Crystal  Symmetry  System  Functional  Remark  Result
monoclinic hafnium dioxide  P2_1/c  Zr_{Hf}, net spin 0 μB at charge 0 and 1 μB at charge -1  DFT-HSE06  from an extrapolated curve; such barriers missed their lab check, and real ones can be far lower  classical electron capture barrier at charge 0 from the configuration coordinate diagram 0.13 eV; nonradiative electron capture barrier in the Marcus approximation, charge state 0 before capture 0.14 eV
diamond cubic elemental silicon  -  Te_{Si}–V_{Si} center, net spin 2 μB at charge 0 and 1 μB at charge -1  DFT-HSE06  the spin is unsure; from an extrapolated curve; such barriers missed their lab check, and real ones can be far lower  classical electron capture barrier at charge 0 from the configuration coordinate diagram 0.00 eV; classical barrier for hole capture at charge state -1 (configuration-coordinate diagram) 1.12 eV